[r2SCAN] Zr2CO [P4/mmm, No. 123]: density = 6.990 g/cm3, mean nearest-neighbour distance = 2.316 angstrom, average nearest-neighbor distance around C (CN = 6) = 2.321 angstrom, average nearest-neighbor distance around O (CN = 6) = 2.321 angstrom
[r2SCAN] Hg5Se2Te3 [R3m]: density = 7.750 g/cm3, mean nearest-neighbour distance = 2.755 angstrom, unit-cell parameter a = 4.542 angstrom, length of lattice vector c = 55.53 angstrom, ⟨dNN⟩ (Hg site, 4-fold coordination) = 2.782 angstrom
[PBEsol] Lu2AsO2 [I4/mmm, No. 139]: density = 9.117 g/cm3, mean nearest-neighbour distance = 2.371 angstrom, unit-cell parameter a = 3.665 angstrom, length of lattice vector c = 12.39 angstrom, ⟨dNN⟩ (Lu site, 4-fold coordination) = 2.149 angstrom
[r2SCAN] Co4AlTa [F-43m, No. 216]: density = 10.38 g/cm3, mean nearest-neighbour distance = 2.441 angstrom, unit-cell parameter a = 6.571 angstrom, ⟨dNN⟩ (Al site, 16-fold coordination) = 2.753 angstrom